carbon (C) in #227, O_C-Vac_C complex, charge -2, spin 1, about Cs symmetry, nucleus: C with 4 C at 1.54 to 1.56 Å, 4.42 Å from the atom with the most spin, mean of 2 alike by DD-PBE0 on HSE06 geometries => isotropic ¹³C hyperfine coupling a 14.5 MHz, axial ¹³C hyperfine coupling b (A∥ = a + 2b) 1.87 MHz, net spin on the atom (in its Voronoi cell) 0.029 electrons